DFT results

| Formula | Case | Theory | Isotropic ¹¹B hyperfine coupling constant [MHz] | ¹¹B anisotropic hyperfine constant b (A∥ = a + 2b) [MHz] | Boron-11 quadrupole coupling constant (QCC) [MHz] | Local spin population from Voronoi analysis [electrons] |
|---|---|---|---|---|---|---|
| h-BN | hydrogen-nitrogen pair (H(i)–N(B)), at the measured lattice, charge 0, spin 1/2, about Cs symmetry, nucleus: B with 3 N at 1.45 to 1.48 Å, 2.51 Å from the atom with the most spin, mean of 2 alike | PBEsol on HSE06 geometries | 9.45 | 3.09 | 3.11 | 0.043 |